First-principles data

crystal & case & method & C$_{Q}$(¹¹B) [MHz] & quadrupole asymmetry parameter & spin density integrated over the atom's Voronoi cell [electrons] & s-projected spin magnetization within the atom's PAW sphere [electrons] & p-projected spin magnetization within the atom's PAW sphere [electrons] \\
\hline
zinc-blende BN & nitrogen-site vacancy neighboring beryllium on the boron site, charge -1, spin 1/2, about Cs symmetry, nucleus: B with 3 N at 1.54 to 1.62 Å, 2.67 Å from the atom with the most spin, mean of 2 alike & HSE06 & -0.54 & 0.54 & 0.100 & 0.014 & 0.042 \\